Computed values

Task: estimate the MACE-MPA-0 (machine-learned potential) result for Ti2RuNiBi2 (space group I-42d).
Answer: cell volume per atom 19.7 Å3/atom